Calculations on Sr₂Pd₃ (110) (Cmce, #64) (9.7 Å film) with HSE06 hybrid DFT yield a work function φ of 3.0 eV.